Crystal & Symmetry & Theory & net spin moment [μB/atom] \\
\hline
KIrHCl$_{6}$ & P1 & r²SCAN+rVV10 & 0.00 \\